Simulation summary

Q: What does r2SCAN on HSE06 geometries give for Zn on Al's site in alpha-Al2O3 [R-3c] (charge 0, spin 1/2, about C1 symmetry, nucleus: Al with 6 O at 1.85 to 1.96 Å, 1.89 Å from the atom with the most spin) (remark: the sign means little, as η is near 1)?
A: The ²⁷Al nuclear quadrupole coupling constant (NQCC) is -1.83 MHz.

Task: estimate the HSE06 result for P_{Al} in 2H-AlN (charge -1, spin 1/2, about Cs symmetry, nucleus: Al with 4 N at 1.87 to 1.94 Å, 3.09 Å from the atom with the most spin, mean of 2 alike) (remark: this charge is never the stable one).
Answer: ²⁷Al nuclear quadrupole coupling constant (NQCC) 3.88 MHz, EFG asymmetry (Vxx − Vyy)/Vzz 0.77, Voronoi spin population of the atom 0.005 electrons, integrated s spin density inside the atomic PAW sphere 0.001 electrons, p contribution to the site's PAW-sphere spin magnetisation 0.001 electrons and Nd↑ − Nd↓ in the atom's PAW sphere 0.001 electrons